We ran r2SCAN+D3(BJ) on MoS3SeTi (P3m1) (remark: doubtful) and found that its density of states within about 0.4 eV of the Fermi level is 0.231 states/eV per atom. We ran PBE on a neutral Ti vacancy in Ti2CN (R-3m) (28-atom cell) and found that its density of states within about 0.4 eV of the Fermi level is 0.209 states/eV per atom. We ran revPBE on HfN2Zr (C2/m) and found that its density of states within about 0.4 eV of the Fermi level is 0.319 states/eV per atom. We ran PBE+D3 on Ga4PSb3 (P-43m) and found that its density of states within about 0.4 eV of the Fermi level is 0.045 states/eV per atom, its shear modulus (Hill average) is 33.94 GPa, its Young's modulus (Hill average) is 83.81 GPa, its energy of mixing from GaSb and GaP in the F-43m structure is 48.65 meV/atom, its Poisson's ratio (Hill average) is 0.235 and its Vickers hardness (empirical estimate) is 5.125 GPa.